With rev-vdW-DF2, we obtain for Re on Mo's site in free-standing monolayer 2H-MoTe2 (remark: not checked against measurements) a ΔHf(q = 0) vs hcp Re and bcc Mo of 1.50 eV.

With PBE0-D3(BJ), we obtain for the gas-phase reaction TaF4(NEt2) → TaF4 + NEt2 a r(Ta-N), leaving ligand, reactant geometry of 1.915 angstrom, a total bond order to the leaving ligand (Wiberg-Mayer analysis) of 1.17, an inverse compliance constant of the breaking bond of 409 N/m, an atoms-in-molecules (AIM) charge on the leaving ligand in the reactant of -0.35 e and a ΔE_elec for dissociation into unrelaxed fragments of 438 kJ mol⁻¹.

Calculations on a platinum substitutional on silicon in beta-Si3N4 (#176) (net magnetization 1 μB (q = +1), 0 μB (q = 0)) with DFT-HSE06 (remark: such values missed their lab check) yield a reorganization energy in charge state +1, from the optimized geometry of charge state 0 of 0.58 eV, a S (q = +1, from the q = 0 geometry) of 12, an effective phonon energy ħΩ in charge state +1, along the +1/0 configuration coordinate of 37 meV, a reorganization energy in charge state 0, from the optimized geometry of charge state +1 of 0.62 eV, a S (q = 0, from the q = +1 geometry) of 12 and an effective phonon energy ħΩ in charge state 0, along the +1/0 configuration coordinate of 40 meV.

With r2SCAN+rVV10, we obtain for HCOOH/a-Al2O3 (7.2 F nm⁻²) (molecular adsorption, coverage 0.90 nm⁻²) (remark: one small patch, and a learned potential made the glass; the surface is metastable, as it has a lower form) a shortest O_ads–Al_surf bond distance of 1.89 angstrom, a shortest H···F hydrogen-bond distance (adsorbate O-H donor) of 1.65 angstrom, a largest C-O bond length change, adsorbed minus free molecule of -0.060 angstrom, a largest O-H bond length change, adsorbed minus free molecule of 0.030 angstrom and a largest C-H bond length change, adsorbed minus free molecule of -0.005 angstrom.

With scalar-relativistic LDA, we obtain for an isolated C⁰–Xe⁰ atom pair (ΔE = E_pair − ΣE_atom, lowest electronic state identified) (remark: not checked against measurements) a two-body interaction energy at 0.15 Å separation of 10556.0 eV, a two-body interaction energy at 0.2 Å separation of 6113.5 eV, a two-body interaction energy at 0.25 Å separation of 3789.5 eV, a two-body interaction energy at 0.3 Å separation of 2496.2 eV, a two-body interaction energy at 0.35 Å separation of 1739.5 eV and a two-body interaction energy at 0.4 Å separation of 1263.1 eV.

With harmonic transition-state theory on r2SCAN+rVV10//rev-vdW-DF2, we obtain for CCCHCHCHCC* + O* -> CCCHCCHCC* + OH* on Ru (10-15) (remark: the same calculation in rev-vdW-DF2 missed its lab check on barriers) a lg(kf/s⁻¹) at 200 °C, site-normalised, unit coverages of -0.6, a lg(kf/s⁻¹) at 300 °C, site-normalised, unit coverages of 1.8, a lg(kf/s⁻¹) at 400 °C, site-normalised, unit coverages of 3.6 and a log10 of the reverse rate constant in s⁻¹ at 300 °C, per site at unit coverages of 2.4.

Calculations on the reaction RuO4 → RuO3* + O* at a full inhibitor layer of butanethiol (bound by BuSH → C4H9S* + ½ H2; 6.1 per nm²) on clean Cu(111) (surface cell area 1.48 nm², p = 10 Pa) with transition-state theory on optB88-vdW//r2SCAN+rVV10 (remark: not checked against measurements; from a constrained structure, not a true saddle; includes a rearrangement of the surface; the adsorbed precursor is ionized, so this holds only at about one per cell; the inhibitors move aside, over an unknown barrier; the top may be a constrained point on the way into the layer; with estimated vibrations) yield an Arrhenius activation energy referenced to the adsorbed state at 250 °C of 1.46 eV and a decadic logarithm of the rate coefficient in s⁻¹ for reaction out of the adsorbed state at 250 °C of -1.5.

With a mean-field microkinetic model on RPBE//rev-vdW-DF2 (worse than guessing on published processes), we obtain for ABC-type thermal ALD of Rh on Rh(111) (A = [RhCl(CO)2]2, B = O2, C = CH3OH) (doses: 10 Pa for 2 s then 100 Pa for 10 s then 100 Pa for 10 s, with 5 s purges) (remark: this model missed its lab check; the model has no sink for the precursor's carbon, so any that stays limits growth; no growth of Rh; that may be false, as this functional puts deposition too far uphill) a net growth per cycle of rhodium at a deposition temperature of 100 °C of 0.00 atoms/nm².